[r2SCAN, against HSE06's band edges] WO3 (Pbcm), Nb on W's site: position of the defect's donor level below E_CBM = 1.87 eV, acceptor charge transition level referenced to the VBM = 1.04 eV, deepest defect level measured from the nearest band edge = 1.04 eV
[r2SCAN, against HSE06's band edges] alumotantite (AlTaO4), Ag at an interstitial site: position of the defect's donor level below E_CBM = 0.61 eV, deepest defect level measured from the nearest band edge = 2.05 eV
[r2SCAN, against HSE06's band edges] GeSe2 (Fdd2, #43), Li at an interstitial site (remark: relaxed again to a volume 10% larger than its try's): position of the defect's donor level below E_CBM = 0.62 eV, deepest defect level measured from the nearest band edge = 0.62 eV
[r2SCAN+rVV10, against HSE06's band edges] MgSnAsP (I212121, #24), Cl at an interstitial site: position of the defect's donor level below E_CBM = 0.79 eV, acceptor charge transition level referenced to the VBM = 0.92 eV, deepest defect level measured from the nearest band edge = 0.79 eV